Computed values

Task: estimate the MACE-MPA-0 (machine-learned potential) result for ScCu2 (P6/mmm, No. 191).
Answer: volume per atom 16.0 Å³/atom

Q: What does r2SCAN give for BaO4Br2 (Ccce, No. 68)?
A: The volume per atom is 19.3 Å³/atom.